Simulation summary

With r²SCAN, we obtain for CeSnOS2 (space group P4/nmm) an average interband contribution to Im(ε) in the 800–2500 nm range of 3.6.
Calculations on Ni3Pt2 (space group R-3m) with r²SCAN yield an average interband contribution to Im(ε) in the 800–2500 nm range of 53.